DFT results

According to RPBE, a Ru atom occupying an Al lattice site in Ni2Al3 (P-3m1, trigonal) (the 1a Al site) (remark: it's magnetic in only some functionals) has a local magnetic moment of the Ru defect atom along the cell's of 0.95 μB.